Computed values

HfBr4 adsorbed on amorphous SiO2 with 2.1 OSiMe3 and 2.1 OH per nm² (coverage 0.69 per nm², intact) was studied in RPBE-D3//r2SCAN+rVV10 (remark: not checked against measurements; distant slab atoms move, so it may depend on the cell's size; one small patch, and a learned potential made the glass; the surface is metastable, as it has a lower form), where its adsorption energy (negative if bound) equals -0.99 eV.